First-principles data

When PtRh (Pmmn) is calculated with r²SCAN, the electron-phonon interaction constant lambda is 0.518 and the mean free path of electrons at 300 K is 4.809 nm.